First-principles data

Formula & Space group & Functional & Remark & Phonon-limited electrical resistivity along a at 295 K [micro-ohm cm] & Phonon-limited electrical resistivity along b at 295 K [micro-ohm cm] & Electron-phonon resistivity at 295 K along [001] [micro-ohm cm] & Average electrical resistivity over crystal directions at 295 K, phonon scattering only [micro-ohm cm] \\
\hline
MgAlSi & Pnma & RPBE + Boltzmann transport & the same calculation in r2SCAN missed its lab check & 31.7 & 8.50 & 11.2 & 12.6 \\